crystal, symmetry, functional, interband ε2 (3 eV), interband ε2 (5 eV)
AuPdTa6, Pm-3, r²SCAN, 17, 9.8